Calculated properties

| formula | functional | remark | result |
|---|---|---|---|
| cubic NdCd(100)/cubic zinc rhodium oxide (100) stack | r2SCAN+rVV10 with HSE06 band edges | this method failed a lab check: a barrier's change between two metals on one substrate; 4f levels left out | n-type Schottky barrier height 1.09 eV; p-type Schottky barrier height 1.84 eV |
| P4mm PbTiO3(100) on P21/c ZnAs2(100) | r2SCAN+rVV10 | - | work per unit area to separate the interface into two free surfaces 0.60 J m-2; minimum interfacial distance 2.04 angstrom; interface dipole -0.35 eV |
| hexagonal magnesium diboride (0001)/titanium dioxide (112) (I41/amd) | r2SCAN+rVV10 | this method failed a lab check: work of separation | work per unit area to separate the interface into two free surfaces 1.75 J m-2 |
| AlAsSb (12.5% Sb)/indium arsenide heterojunction, pseudomorphic on InP(001) | HSE06+SOC | - | conduction-band offset (InAs minus AlAs0.875Sb0.125) -0.839 eV; valence-band offset (AlAs0.875Sb0.125 minus InAs) -0.379 eV; calculated energy gap of AlAs0.875Sb0.125 1.537 eV; calculated energy gap of InAs 0.319 eV |